Simulation summary

rev-vdW-DF2 gives the reaction HfCpCl2* → HfCpCl* + Cl* on Hf/N-terminated HfN(100) a Hf-Cl distance in the transition state (breaking bond) of 3.37 Å, a magnitude of the transition state's imaginary frequency (rigid slab) of 65 cm-1, a net Bader charge on the adsorbate in the transition state of -0.74 e and a zero-point correction to the forward barrier of -0.01 eV.